Relaxed structures from a DFT study of TiBr4 adsorbed on Al-terminated γ-TiAl(110) precovered with 8.8 CH3 per nm²

They can include metastable forms and reference structures, such as a clean host or a free molecule. Learned potentials proposed many of the starting structures, and made any amorphous part.

A slab (Al48Br4C12H36Ti37, net moment 0.2 μB), relaxed in rev-vdW-DF2 with the first 48 atoms held:
137
Lattice="12.1905 0 0 -4.0635 11.2331 0 0 0 30" pbc="T T F"
Al 0 1.404 6
Al 4.064 1.404 6
Al 8.127 1.404 6
Al 0 4.212 6
Al 4.064 4.212 6
Al 8.127 4.212 6
Al 0 7.021 6
Al 4.064 7.021 6
Al 8.127 7.021 6
Al 0 9.829 6
Al 4.064 9.829 6
Al 8.127 9.829 6
Ti 2.032 0 7.404
Ti 6.095 0 7.404
Ti 10.159 0 7.404
Ti 2.032 2.808 7.404
Ti 6.095 2.808 7.404
Ti 10.159 2.808 7.404
Ti -2.032 5.617 7.404
Ti 2.032 5.617 7.404
Ti 6.095 5.617 7.404
Ti -2.032 8.425 7.404
Ti 2.032 8.425 7.404
Ti 6.095 8.425 7.404
Al 0 1.404 8.808
Al 4.064 1.404 8.808
Al 8.127 1.404 8.808
Al 0 4.212 8.808
Al 4.064 4.212 8.808
Al 8.127 4.212 8.808
Al 0 7.021 8.808
Al 4.064 7.021 8.808
Al 8.127 7.021 8.808
Al 0 9.829 8.808
Al 4.064 9.829 8.808
Al 8.127 9.829 8.808
Ti 2.032 0 10.212
Ti 6.095 0 10.212
Ti 10.159 0 10.212
Ti 2.032 2.808 10.212
Ti 6.095 2.808 10.212
Ti 10.159 2.808 10.212
Ti -2.032 5.617 10.212
Ti 2.032 5.617 10.212
Ti 6.095 5.617 10.212
Ti -2.032 8.425 10.212
Ti 2.032 8.425 10.212
Ti 6.095 8.425 10.212
Al 4.055 1.409 11.586
Al 8.138 1.374 11.591
Al 0.012 4.207 11.577
Al 4.048 4.225 11.647
Al -0.004 7.015 11.599
Al -0.002 9.827 11.586
Al 0.001 1.419 11.652
Al 8.143 4.221 11.662
Al 4.051 7.037 11.674
Al 8.143 7.01 11.673
Al 4.057 9.832 11.693
Al 8.146 9.814 11.655
Ti 2.039 0.02 12.982
Ti 2.03 2.849 13.032
Ti 6.074 2.768 12.959
Ti 10.161 2.791 13.024
Ti -1.964 5.617 13.027
Ti 1.979 5.644 13.015
Ti 6.074 5.592 12.992
Ti -1.959 8.386 13.025
Ti 1.927 8.419 13.024
Ti 6.119 8.432 13.01
Ti 1.974 11.195 13.047
Ti 10.184 0.026 13.051
Al 7.986 1.42 14.232
Al -0.079 4.212 14.241
Al 4.06 1.422 14.289
Al -0.145 9.868 14.337
Al 4.12 6.998 14.516
Al 8.179 9.828 14.548
Al 7.953 4.187 14.56
Al 0.041 7.007 14.695
H -2.833 7.885 14.726
Al 0.646 1.369 14.841
H 9.381 6.065 14.765
C -2.123 6.982 14.803
H 10.618 0.529 14.922
C 9.903 1.445 14.923
H 10.516 2.433 14.914
H 2.598 3.402 14.935
C 1.869 4.284 14.928
H 2.489 5.25 14.91
H 2.505 8.828 14.923
C 1.865 9.77 14.929
H 2.586 10.664 14.925
Al 5.107 4.235 15.04
Al 6.802 6.954 15.162
Al 5.329 9.526 15.17
H -1.91 7.009 15.883
H 9.657 1.437 16
H 1.55 4.292 15.988
H 1.543 9.781 15.989
C 8.471 4.076 16.516
C 3.76 7.049 16.53
C 8.615 9.797 16.532
C 0.284 1.864 16.747
C 0.254 6.967 16.697
H 8.996 3.139 16.751
H 9.148 4.896 16.8
H 3.19 6.156 16.824
H 3.164 7.928 16.816
H -3.119 8.834 16.8
H -2.826 10.569 16.755
H -0.247 2.826 16.859
C 4.716 3.874 16.949
C 4.891 10.173 16.988
H 3.892 10.637 17.035
H 3.666 3.608 17.147
H -0.265 6.083 17.114
H 1.289 6.936 17.053
C 7.187 6.966 17.116
H 4.668 7.062 17.146
H 7.595 4.123 17.179
H -0.22 7.856 17.153
H 7.761 9.956 17.207
H -0.291 1.105 17.296
H 1.256 1.966 17.261
H 5.333 3.018 17.261
H 8.259 6.888 17.342
H 5.614 10.932 17.327
Br 3.87 0.257 17.447
H 4.968 4.728 17.595
H 6.694 6.109 17.597
H 6.818 7.885 17.593
H 4.9 9.358 17.727
Br 7.075 1.532 19.164
Ti 5.237 0.084 19.405
Br 1.926 9.1 19.539
Br 3.954 0.667 21.27

A slab (Al48Br4C12H36Ti37), relaxed in rev-vdW-DF2 with the first 48 atoms held:
137
Lattice="12.1905 0 0 -4.0635 11.2331 0 0 0 30" pbc="T T F"
Al 0 1.404 6
Al 4.064 1.404 6
Al 8.127 1.404 6
Al 0 4.212 6
Al 4.064 4.212 6
Al 8.127 4.212 6
Al 0 7.021 6
Al 4.064 7.021 6
Al 8.127 7.021 6
Al 0 9.829 6
Al 4.064 9.829 6
Al 8.127 9.829 6
Ti 2.032 0 7.404
Ti 6.095 0 7.404
Ti 10.159 0 7.404
Ti 2.032 2.808 7.404
Ti 6.095 2.808 7.404
Ti 10.159 2.808 7.404
Ti -2.032 5.617 7.404
Ti 2.032 5.617 7.404
Ti 6.095 5.617 7.404
Ti -2.032 8.425 7.404
Ti 2.032 8.425 7.404
Ti 6.095 8.425 7.404
Al 0 1.404 8.808
Al 4.064 1.404 8.808
Al 8.127 1.404 8.808
Al 0 4.212 8.808
Al 4.064 4.212 8.808
Al 8.127 4.212 8.808
Al 0 7.021 8.808
Al 4.064 7.021 8.808
Al 8.127 7.021 8.808
Al 0 9.829 8.808
Al 4.064 9.829 8.808
Al 8.127 9.829 8.808
Ti 2.032 0 10.212
Ti 6.095 0 10.212
Ti 10.159 0 10.212
Ti 2.032 2.808 10.212
Ti 6.095 2.808 10.212
Ti 10.159 2.808 10.212
Ti -2.032 5.617 10.212
Ti 2.032 5.617 10.212
Ti 6.095 5.617 10.212
Ti -2.032 8.425 10.212
Ti 2.032 8.425 10.212
Ti 6.095 8.425 10.212
Al 0.022 4.223 11.54
Al 0.006 1.407 11.649
Al 4.068 1.379 11.595
Al 4.05 4.203 11.577
Al 0.017 7.03 11.589
Al 4.068 7.067 11.591
Al 0.006 9.79 11.616
Al 4.055 9.845 11.619
Al 8.096 1.414 11.664
Al 8.121 4.231 11.687
Al 8.111 6.999 11.674
Al 8.121 9.828 11.669
Ti 2.057 -0.001 12.943
Ti 10.104 0.047 13.007
Ti 2.115 2.841 12.954
Ti 10.192 2.835 13.049
Ti 5.917 5.584 12.96
Ti 2.117 5.677 13.011
Ti -2.084 8.386 13.038
Ti 6.093 8.455 13.024
Ti 5.963 2.716 13.056
Ti -1.988 5.617 13.065
Ti 1.955 11.207 13.11
Ti 2.077 8.433 13.163
Al 0.137 4.227 14.099
Al 0.031 7.038 14.305
Al 7.839 4.186 14.412
Al 4.099 7.043 14.418
Al -0.122 9.759 14.398
Al 4.018 9.843 14.41
Al 0.283 1.416 14.539
H 7.224 7.575 14.564
Al 3.74 1.285 14.704
Al 8.664 1.425 14.783
H 2.654 3.304 14.834
H 6.634 5.959 14.793
C 6.253 7.028 14.772
H 6.966 9.235 14.807
H 6.542 0.374 14.92
C 5.877 1.329 14.902
H 6.534 2.297 14.886
C 1.986 4.239 14.873
Al 4.719 4.183 14.916
H 2.604 5.206 14.9
C 6.095 9.925 14.879
H 6.579 10.961 14.926
H 9.95 3.219 14.98
C 10.56 4.195 14.956
H 9.874 5.134 14.961
Al -2.981 9.994 15.063
Al -2.573 7.323 15.351
H 6.06 7.208 15.843
H 1.67 4.21 15.93
Ti 1.981 8.333 15.944
H 5.79 9.797 15.934
H 5.658 1.327 15.986
H -1.318 4.222 16.015
C 7.812 4.475 16.398
C 0.009 1.962 16.475
C 3.184 1.425 16.64
H 0.245 3.018 16.684
H 7.322 5.412 16.688
H 2.475 0.611 16.832
C 8.768 1.594 16.776
H 11.163 1.804 16.788
Br 0.388 6.423 16.782
H 2.658 2.36 16.866
H 7.239 3.661 16.854
C 4.749 3.975 16.901
H 8.798 4.47 16.871
Br 0.059 9.71 16.945
C 8.44 10.001 16.926
H 9.3 2.515 17.046
Br 3.734 6.857 16.994
Br 3.386 10.107 17.013
H 0.648 1.379 17.144
H 7.744 10.833 17.081
H 9.348 0.75 17.177
H 5.215 3.019 17.179
H 7.901 9.073 17.157
H 7.801 1.608 17.297
H 5.36 4.771 17.339
C 9.416 7.017 17.303
H 4 1.318 17.368
H 3.761 4.014 17.373
H 9.83 6.058 17.637
H 8.369 7.067 17.637
H -2.94 10.098 17.666
H -2.217 7.815 17.817

A slab (Al48Br4C12H36Ti37, net moment 0.2 μB), relaxed in rev-vdW-DF2 with the first 48 atoms held:
137
Lattice="12.1905 0 0 -4.0635 11.2331 0 0 0 30" pbc="T T F"
Al 0 1.404 6
Al 4.064 1.404 6
Al 8.127 1.404 6
Al 0 4.212 6
Al 4.064 4.212 6
Al 8.127 4.212 6
Al 0 7.021 6
Al 4.064 7.021 6
Al 8.127 7.021 6
Al 0 9.829 6
Al 4.064 9.829 6
Al 8.127 9.829 6
Ti 2.032 0 7.404
Ti 6.095 0 7.404
Ti 10.159 0 7.404
Ti 2.032 2.808 7.404
Ti 6.095 2.808 7.404
Ti 10.159 2.808 7.404
Ti -2.032 5.617 7.404
Ti 2.032 5.617 7.404
Ti 6.095 5.617 7.404
Ti -2.032 8.425 7.404
Ti 2.032 8.425 7.404
Ti 6.095 8.425 7.404
Al 0 1.404 8.808
Al 4.064 1.404 8.808
Al 8.127 1.404 8.808
Al 0 4.212 8.808
Al 4.064 4.212 8.808
Al 8.127 4.212 8.808
Al 0 7.021 8.808
Al 4.064 7.021 8.808
Al 8.127 7.021 8.808
Al 0 9.829 8.808
Al 4.064 9.829 8.808
Al 8.127 9.829 8.808
Ti 2.032 0 10.212
Ti 6.095 0 10.212
Ti 10.159 0 10.212
Ti 2.032 2.808 10.212
Ti 6.095 2.808 10.212
Ti 10.159 2.808 10.212
Ti -2.032 5.617 10.212
Ti 2.032 5.617 10.212
Ti 6.095 5.617 10.212
Ti -2.032 8.425 10.212
Ti 2.032 8.425 10.212
Ti 6.095 8.425 10.212
Al -0.002 1.379 11.575
Al 4.052 1.371 11.614
Al 0.02 4.201 11.592
Al 4.058 4.202 11.556
Al 4.062 7.021 11.611
Al 0.005 7.057 11.633
Al 8.124 9.81 11.59
Al 8.136 1.451 11.719
Al 8.133 4.204 11.735
Al 8.118 6.987 11.667
Al -0.009 9.82 11.652
Al 4.078 9.873 11.654
Ti 2.031 2.737 12.936
Ti 2.016 5.607 12.922
Ti 6.058 0.023 13.022
Ti 10.209 0.033 13.02
Ti 5.978 2.828 13.02
Ti 10.303 2.846 13.044
Ti -1.924 5.631 12.988
Ti 5.995 5.594 13.014
Ti -2.072 8.418 13.021
Ti 2.072 8.418 12.97
Ti 6.067 8.399 13.003
Ti -2.046 11.161 13.051
Al 3.877 4.192 14.236
Al 0.119 1.385 14.292
Al 8.013 9.798 14.296
Al 8.105 6.999 14.526
Al 3.996 9.818 14.536
Al 4.019 1.392 14.589
Al 0.237 4.192 14.595
Al 0.279 7.006 14.616
Al 3.749 6.988 14.64
H 9.641 0.532 14.926
C 10.3 1.461 14.927
H 9.596 2.352 14.927
H 6.625 3.439 14.888
C 5.858 4.282 14.917
H 6.455 5.272 14.922
H -1.51 8.786 14.947
C -2.177 9.707 14.934
H -1.492 10.629 14.954
Al 1.192 9.818 15.108
Al 6.81 1.082 15.187
Al 9.696 4.836 15.323
H 10.65 1.456 15.979
H 5.547 4.253 15.979
H -2.534 9.707 15.982
C 7.873 7.3 16.528
C 4.545 9.829 16.493
C 3.709 1.744 16.562
C 0.519 3.786 16.564
C 3.909 6.593 16.607
C -0.154 6.982 16.592
H 5.252 9.001 16.649
H 3.193 2.709 16.7
H 0.92 2.768 16.695
H 7.264 8.201 16.706
H 3.521 5.587 16.85
H 5.058 10.756 16.79
H 1.292 4.482 16.93
H -0.678 6.061 16.88
H -0.781 7.825 16.914
H 3.044 0.973 16.985
C 7.307 1.613 17.02
H 7.354 6.467 17.028
H 4.946 6.654 16.974
H 8.839 7.444 17.041
H 8.388 1.768 17.13
C 0.854 9.924 17.065
H 4.619 1.766 17.18
H -0.348 3.878 17.232
C 9.268 4.412 17.203
H 0.775 7.007 17.183
H 3.311 7.312 17.189
H 3.7 9.679 17.181
H 6.804 2.536 17.345
H -0.217 9.884 17.317
H 8.181 4.348 17.361
H 9.714 3.467 17.545
H 1.245 10.862 17.48
H 1.347 9.089 17.584
H 7.031 0.814 17.726
Br -3.92 11.19 17.743
H 9.643 5.217 17.854
Br 6.195 8.723 19.836
Ti 7.177 10.845 19.833
Br 9.616 1.279 20.083
Br -3.42 11.002 21.532

A slab (Al48Br4C12H36Ti37), relaxed in rev-vdW-DF2 with the first 48 atoms held:
137
Lattice="12.1905 0 0 -4.0635 11.2331 0 0 0 30" pbc="T T F"
Al 0 1.404 6
Al 4.064 1.404 6
Al 8.127 1.404 6
Al 0 4.212 6
Al 4.064 4.212 6
Al 8.127 4.212 6
Al 0 7.021 6
Al 4.064 7.021 6
Al 8.127 7.021 6
Al 0 9.829 6
Al 4.064 9.829 6
Al 8.127 9.829 6
Ti 2.032 0 7.404
Ti 6.095 0 7.404
Ti 10.159 0 7.404
Ti 2.032 2.808 7.404
Ti 6.095 2.808 7.404
Ti 10.159 2.808 7.404
Ti -2.032 5.617 7.404
Ti 2.032 5.617 7.404
Ti 6.095 5.617 7.404
Ti -2.032 8.425 7.404
Ti 2.032 8.425 7.404
Ti 6.095 8.425 7.404
Al 0 1.404 8.808
Al 4.064 1.404 8.808
Al 8.127 1.404 8.808
Al 0 4.212 8.808
Al 4.064 4.212 8.808
Al 8.127 4.212 8.808
Al 0 7.021 8.808
Al 4.064 7.021 8.808
Al 8.127 7.021 8.808
Al 0 9.829 8.808
Al 4.064 9.829 8.808
Al 8.127 9.829 8.808
Ti 2.032 0 10.212
Ti 6.095 0 10.212
Ti 10.159 0 10.212
Ti 2.032 2.808 10.212
Ti 6.095 2.808 10.212
Ti 10.159 2.808 10.212
Ti -2.032 5.617 10.212
Ti 2.032 5.617 10.212
Ti 6.095 5.617 10.212
Ti -2.032 8.425 10.212
Ti 2.032 8.425 10.212
Ti 6.095 8.425 10.212
Al 0.022 4.225 11.54
Al 4.069 1.38 11.595
Al 4.051 4.204 11.577
Al 0.017 7.031 11.589
Al 4.069 7.068 11.591
Al 0.006 9.79 11.615
Al 4.055 9.845 11.619
Al 0.007 1.408 11.65
Al 8.096 1.413 11.663
Al 8.121 4.232 11.686
Al 8.11 7.001 11.673
Al 8.121 9.829 11.668
Ti 2.059 0.001 12.941
Ti 10.105 0.048 13.008
Ti 2.115 2.843 12.954
Ti 10.191 2.836 13.046
Ti 5.922 5.587 12.959
Ti 2.121 5.679 13.013
Ti -2.084 8.389 13.038
Ti 6.094 8.457 13.026
Ti 5.967 2.717 13.055
Ti -1.991 5.621 13.064
Ti 1.956 11.208 13.108
Ti 2.079 8.435 13.163
Al 0.136 4.231 14.098
Al 0.031 7.04 14.303
Al 7.836 4.187 14.418
Al 4.099 7.047 14.417
Al -0.121 9.76 14.396
Al 4.019 9.846 14.413
Al 0.283 1.418 14.537
H 7.219 7.575 14.569
Al 3.742 1.287 14.703
Al 8.672 1.425 14.788
H 2.649 3.303 14.834
H 6.629 5.959 14.798
C 6.25 7.029 14.775
H 6.967 9.235 14.807
H 6.545 0.375 14.918
C 5.88 1.328 14.902
H 6.539 2.293 14.885
C 1.985 4.241 14.872
Al 4.713 4.18 14.908
C 10.556 4.2 14.95
H 2.607 5.206 14.898
C 6.098 9.927 14.879
H 6.584 10.962 14.925
H 9.951 3.219 14.97
H 9.871 5.141 14.955
Al -2.974 9.999 15.065
Al -2.569 7.327 15.353
H 6.056 7.207 15.847
H 1.673 4.215 15.93
Ti 1.98 8.333 15.945
H 5.794 9.801 15.935
H 5.659 1.326 15.985
H -1.329 4.225 16.011
C 7.817 4.477 16.404
C 0.014 1.972 16.471
C 3.19 1.429 16.64
H 0.238 3.032 16.674
H 7.33 5.416 16.693
H 2.479 0.617 16.835
C 8.776 1.595 16.78
H 11.171 1.804 16.793
Br 0.385 6.422 16.78
H 2.667 2.365 16.867
H 7.245 3.666 16.865
C 4.752 3.981 16.893
H 8.805 4.474 16.872
Br 0.058 9.711 16.943
C 8.445 10.015 16.927
Br 3.73 6.861 16.999
Br 3.386 10.111 17.011
H 0.664 1.4 17.14
H 9.307 2.516 17.05
H 7.751 10.851 17.077
H 9.358 0.751 17.179
H 5.221 3.027 17.171
H 7.903 9.088 17.158
H 7.81 1.608 17.3
H 5.365 4.78 17.325
C 9.415 7.028 17.306
H 4.007 1.32 17.367
H 3.767 4.021 17.372
H 9.827 6.069 17.645
H 8.367 7.08 17.635
H -2.937 10.113 17.669
H -2.218 7.827 17.817

A slab (Al48Br4C12H36Ti37), relaxed in rev-vdW-DF2 with the first 48 atoms held:
137
Lattice="12.1905 0 0 -4.0635 11.2331 0 0 0 30" pbc="T T F"
Al 0 1.404 6
Al 4.064 1.404 6
Al 8.127 1.404 6
Al 0 4.212 6
Al 4.064 4.212 6
Al 8.127 4.212 6
Al 0 7.021 6
Al 4.064 7.021 6
Al 8.127 7.021 6
Al 0 9.829 6
Al 4.064 9.829 6
Al 8.127 9.829 6
Ti 2.032 0 7.404
Ti 6.095 0 7.404
Ti 10.159 0 7.404
Ti 2.032 2.808 7.404
Ti 6.095 2.808 7.404
Ti 10.159 2.808 7.404
Ti -2.032 5.617 7.404
Ti 2.032 5.617 7.404
Ti 6.095 5.617 7.404
Ti -2.032 8.425 7.404
Ti 2.032 8.425 7.404
Ti 6.095 8.425 7.404
Al 0 1.404 8.808
Al 4.064 1.404 8.808
Al 8.127 1.404 8.808
Al 0 4.212 8.808
Al 4.064 4.212 8.808
Al 8.127 4.212 8.808
Al 0 7.021 8.808
Al 4.064 7.021 8.808
Al 8.127 7.021 8.808
Al 0 9.829 8.808
Al 4.064 9.829 8.808
Al 8.127 9.829 8.808
Ti 2.032 0 10.212
Ti 6.095 0 10.212
Ti 10.159 0 10.212
Ti 2.032 2.808 10.212
Ti 6.095 2.808 10.212
Ti 10.159 2.808 10.212
Ti -2.032 5.617 10.212
Ti 2.032 5.617 10.212
Ti 6.095 5.617 10.212
Ti -2.032 8.425 10.212
Ti 2.032 8.425 10.212
Ti 6.095 8.425 10.212
Al 4.077 1.425 11.596
Al 0.01 4.175 11.623
Al 4.072 4.226 11.584
Al 8.147 4.237 11.576
Al 0.028 7.011 11.581
Al 4.06 7.021 11.601
Al 0.025 9.838 11.553
Al 4.039 9.863 11.607
Al -0.026 1.341 11.715
Al 8.115 1.467 11.651
Al 8.101 7.025 11.73
Al 8.094 9.797 11.736
Ti 2.018 5.638 12.95
Ti 2.041 8.457 12.924
Ti 6.056 0.111 12.961
Ti 2.056 2.755 12.956
Ti 10.187 2.82 13.018
Ti -1.881 5.611 13.033
Ti -1.906 8.374 12.967
Ti -1.944 11.172 12.963
Ti 6.005 2.921 13.141
Ti 5.905 8.449 13.097
Ti 5.927 11.2 13.081
Ti 5.959 5.645 13.175
Al 8.209 4.304 14.121
Al 3.817 4.216 14.239
Al 0.124 9.836 14.222
Al 8.271 7.075 14.533
Al 8.043 1.498 14.575
Al 0.433 1.348 14.652
Al 3.939 1.35 14.664
Al 3.7 7.019 14.688
Al 0.371 7.084 14.704
Al 3.743 9.887 14.663
H 6.586 8.893 14.937
C 5.937 9.845 14.93
H 6.659 10.717 14.947
H 10.706 3.245 14.99
Al 1.126 4.192 15.035
C 10.104 4.207 14.96
H -1.362 5.091 14.959
Al -2.611 9.81 15.166
C 5.53 4.219 15.319
H 6.181 3.33 15.475
H 6.095 5.149 15.541
H 9.728 4.257 16
H 5.593 9.842 15.983
H 4.816 4.144 16.174
C -0.302 1.307 16.535
C 8.01 6.847 16.526
C 3.025 9.992 16.541
C 8.162 1.8 16.572
H 2.42 10.906 16.626
H 11.256 0.433 16.743
C 4.021 1.422 16.669
C 4.054 6.924 16.669
C 0.034 7.312 16.673
H 2.341 9.143 16.685
H 11.296 2.202 16.777
H 8.495 2.813 16.85
H 7.481 5.917 16.793
H -0.17 8.367 16.914
H 8.873 1.096 17.032
H 4.953 1.88 17.037
C 1.084 4.238 17.015
H 4.267 5.91 17.036
H -0.828 6.722 17.026
H 8.992 6.822 17.023
H 4.912 7.553 16.956
H 7.435 7.675 16.969
H 3.982 0.404 17.091
H 7.185 1.642 17.051
H 3.179 1.989 17.099
C -2.754 9.762 17.136
H 0.544 1.271 17.238
H 3.18 7.291 17.227
H 0.909 7.007 17.266
H 1.405 3.272 17.429
H 1.798 5.007 17.35
H 3.76 9.987 17.362
H 0.105 4.482 17.45
H -2.312 8.839 17.536
H 8.398 9.82 17.496
H -2.207 10.619 17.559
Br 6.012 4.146 19.093
Br 9.831 4.483 19.113
Ti 7.842 5.095 20.211
Br 7.632 7.42 20.266
Br 7.906 4.271 22.39

A slab (Al48Br4C12H36Ti37), relaxed in rev-vdW-DF2 with the first 48 atoms held:
137
Lattice="12.1905 0 0 -4.0635 11.2331 0 0 0 30" pbc="T T F"
Al 0 1.404 6
Al 4.064 1.404 6
Al 8.127 1.404 6
Al 0 4.212 6
Al 4.064 4.212 6
Al 8.127 4.212 6
Al 0 7.021 6
Al 4.064 7.021 6
Al 8.127 7.021 6
Al 0 9.829 6
Al 4.064 9.829 6
Al 8.127 9.829 6
Ti 2.032 0 7.404
Ti 6.095 0 7.404
Ti 10.159 0 7.404
Ti 2.032 2.808 7.404
Ti 6.095 2.808 7.404
Ti 10.159 2.808 7.404
Ti -2.032 5.617 7.404
Ti 2.032 5.617 7.404
Ti 6.095 5.617 7.404
Ti -2.032 8.425 7.404
Ti 2.032 8.425 7.404
Ti 6.095 8.425 7.404
Al 0 1.404 8.808
Al 4.064 1.404 8.808
Al 8.127 1.404 8.808
Al 0 4.212 8.808
Al 4.064 4.212 8.808
Al 8.127 4.212 8.808
Al 0 7.021 8.808
Al 4.064 7.021 8.808
Al 8.127 7.021 8.808
Al 0 9.829 8.808
Al 4.064 9.829 8.808
Al 8.127 9.829 8.808
Ti 2.032 0 10.212
Ti 6.095 0 10.212
Ti 10.159 0 10.212
Ti 2.032 2.808 10.212
Ti 6.095 2.808 10.212
Ti 10.159 2.808 10.212
Ti -2.032 5.617 10.212
Ti 2.032 5.617 10.212
Ti 6.095 5.617 10.212
Ti -2.032 8.425 10.212
Ti 2.032 8.425 10.212
Ti 6.095 8.425 10.212
Al -0.005 1.374 11.592
Al 0.028 4.218 11.593
Al 4.052 4.181 11.57
Al 4.057 6.991 11.597
Al 0.012 7.085 11.649
Al 4.089 9.833 11.595
Al 8.115 9.797 11.567
Al 4.055 1.365 11.658
Al 8.137 1.465 11.651
Al 8.133 4.227 11.687
Al 8.119 6.982 11.656
Al 0.005 9.845 11.687
Ti 10.155 0.004 12.929
Ti 2.025 5.625 12.933
Ti 6.195 0.038 13.002
Ti 1.981 2.705 12.966
Ti 6.028 2.821 13.02
Ti 10.271 2.854 12.989
Ti 5.998 5.559 13.039
Ti -1.931 5.662 12.993
Ti 6.045 8.319 12.964
Ti -2.099 8.441 13.019
Ti 2.138 8.475 12.998
Ti -2.135 11.178 13.035
Al 3.859 4.159 14.239
Al 7.92 9.775 14.236
Al 4.072 1.346 14.538
Al 8.138 6.966 14.547
Al -0.226 1.354 14.639
Al 8.386 1.486 14.551
Al 0.13 4.202 14.574
Al 3.855 6.974 14.628
Al 0.248 7.103 14.56
Al 4.208 9.818 14.577
C 5.831 4.183 14.937
C -2.297 9.804 14.936
H 6.52 3.28 14.954
H 6.486 5.132 14.955
H -1.606 8.903 14.953
H -1.646 10.754 14.952
Al 9.412 4.228 15.119
Al 1.305 9.835 15.157
H 5.483 4.183 15.99
H -2.652 9.803 15.986
C 7.786 1.513 16.476
C 3.861 1.673 16.523
C 0.64 4.109 16.522
C -0.344 7.131 16.489
C 7.936 7.318 16.532
C 4.713 9.731 16.527
C -0.155 0.933 16.605
C 3.907 6.561 16.595
H 7.124 0.658 16.66
H 3.338 2.624 16.719
H 1.235 3.2 16.685
H -1.005 6.276 16.672
H 7.412 8.269 16.722
H 5.303 8.819 16.694
H 7.244 2.422 16.768
H 1.274 4.974 16.767
H 3.48 5.566 16.811
H -0.886 8.041 16.777
H 5.349 10.594 16.768
H 7.557 11.167 16.822
H 3.271 0.882 17.011
H 0.869 0.969 17.011
H 4.842 1.716 17.021
H 7.348 6.531 17.03
H 4.928 6.586 17.009
H 8.919 7.365 17.027
H 8.657 1.413 17.14
C 9.151 4.316 17.071
C 1.048 9.926 17.116
H 11.429 1.659 17.172
H -0.206 4.093 17.225
H 0.527 7.033 17.155
H 3.303 7.294 17.154
H 3.867 9.721 17.231
H 8.092 4.351 17.363
H -0.009 9.956 17.418
H 9.598 3.426 17.54
H 9.638 5.208 17.489
H 1.535 10.819 17.532
H 1.502 9.037 17.581
Br 5.499 4.08 19.061
Br 8.522 2.13 20.348
Br 8.488 5.964 20.513
Ti 7.198 4.026 20.679
Br 6.22 3.924 22.791

A slab (Al48C12H36Ti36), relaxed in rev-vdW-DF2 with the first 48 atoms held:
132
Lattice="12.1905 0 0 -4.0635 11.2331 0 0 0 30" pbc="T T F"
Al 0 1.404 6
Al 4.064 1.404 6
Al 8.127 1.404 6
Al 0 4.212 6
Al 4.064 4.212 6
Al 8.127 4.212 6
Al 0 7.021 6
Al 4.064 7.021 6
Al 8.127 7.021 6
Al 0 9.829 6
Al 4.064 9.829 6
Al 8.127 9.829 6
Ti 2.032 0 7.404
Ti 6.095 0 7.404
Ti 10.159 0 7.404
Ti 2.032 2.808 7.404
Ti 6.095 2.808 7.404
Ti 10.159 2.808 7.404
Ti -2.032 5.617 7.404
Ti 2.032 5.617 7.404
Ti 6.095 5.617 7.404
Ti -2.032 8.425 7.404
Ti 2.032 8.425 7.404
Ti 6.095 8.425 7.404
Al 0 1.404 8.808
Al 4.064 1.404 8.808
Al 8.127 1.404 8.808
Al 0 4.212 8.808
Al 4.064 4.212 8.808
Al 8.127 4.212 8.808
Al 0 7.021 8.808
Al 4.064 7.021 8.808
Al 8.127 7.021 8.808
Al 0 9.829 8.808
Al 4.064 9.829 8.808
Al 8.127 9.829 8.808
Ti 2.032 0 10.212
Ti 6.095 0 10.212
Ti 10.159 0 10.212
Ti 2.032 2.808 10.212
Ti 6.095 2.808 10.212
Ti 10.159 2.808 10.212
Ti -2.032 5.617 10.212
Ti 2.032 5.617 10.212
Ti 6.095 5.617 10.212
Ti -2.032 8.425 10.212
Ti 2.032 8.425 10.212
Ti 6.095 8.425 10.212
Al -0.001 1.418 11.648
Al 4.054 1.407 11.585
Al 8.141 1.375 11.589
Al 0.011 4.21 11.575
Al 4.047 4.227 11.649
Al -0.004 7.019 11.599
Al -0.002 9.829 11.587
Al 8.143 4.222 11.663
Al 4.052 7.037 11.677
Al 8.141 7.01 11.676
Al 4.058 9.832 11.694
Al 8.143 9.811 11.656
Ti 2.031 0.018 12.982
Ti 6.077 2.767 12.954
Ti 10.168 2.793 13.025
Ti 2.021 2.853 13.021
Ti -1.962 5.618 13.027
Ti 6.072 5.59 13.003
Ti 1.976 5.654 13.016
Ti -1.961 8.383 13.025
Ti 1.928 8.424 13.037
Ti 6.115 8.432 13.023
Ti 1.983 11.199 13.047
Ti 10.186 0.024 13.058
Al 7.996 1.421 14.224
Al -0.075 4.219 14.238
Al 4.047 1.423 14.26
Al -0.148 9.873 14.325
Al 4.122 6.991 14.535
Al 7.961 4.187 14.559
Al 8.175 9.823 14.558
Al 0.044 7.01 14.698
H -2.828 7.883 14.731
Al 0.624 1.377 14.815
H 9.382 6.064 14.763
C -2.12 6.979 14.805
H 10.621 0.53 14.928
C 9.909 1.45 14.926
H 10.522 2.441 14.915
H 2.603 3.397 14.919
C 1.876 4.28 14.92
H 2.498 5.245 14.903
H 2.575 10.668 14.945
Al 5.122 4.218 15.049
H 2.48 8.833 14.958
C 1.849 9.781 14.96
Al 6.808 6.956 15.167
Al 5.308 9.536 15.171
H -1.909 7 15.886
H 9.665 1.447 16.003
H 1.559 4.285 15.981
H 1.522 9.799 16.019
C 8.455 4.063 16.524
C -3.514 9.802 16.533
C 3.768 7.005 16.554
C 0.311 1.847 16.738
C 0.256 7 16.705
H -2.729 10.553 16.711
H 8.952 3.112 16.766
H 9.155 4.864 16.811
H 3.189 6.115 16.841
H -3.085 8.825 16.8
H -0.189 2.821 16.88
C 4.735 3.763 16.948
H 3.185 7.888 16.856
C 4.876 10.18 17.001
H 3.68 3.499 17.126
H -0.227 6.101 17.134
H 1.291 7.013 17.06
C 7.196 6.973 17.122
H -0.257 7.874 17.148
H 3.892 10.677 17.052
H 1.297 1.912 17.233
H 5.344 2.883 17.216
H 7.575 4.142 17.179
H 4.682 7.001 17.163
H 7.851 10 17.233
H -0.274 1.094 17.285
H 8.268 6.882 17.348
H 5.628 10.908 17.347
H 4.989 4.579 17.641
H 6.693 6.126 17.609
H 6.84 7.901 17.593
H 4.862 9.354 17.727
